Simulation summary

compound & case & method & smallest N bond length, most stable domain-wall configuration [Å] & QTAIM (Bader) net charge of N at its lowest-energy position at the domain wall [e] & distance from N to its nearest bonded neighbour in the preferred domain [Å] & Bader partial charge of the nitrogen atom in its preferred domain [e] \\
\hline
substitutional N_O defect at the (010) 180° domain wall of Pca2_1 HfO$_{2}$ & locally Pbca, tetragonal mode reversed, no shift of the polar layers, q = -1, 4-coordinate O site, defect at (0.25, 0.25, 0.25) in the nonpolar parent cell, 53 Å² of wall per defect & r²SCAN+rVV10 & 2.08 & -1.73 & 2.08 & -1.73 \\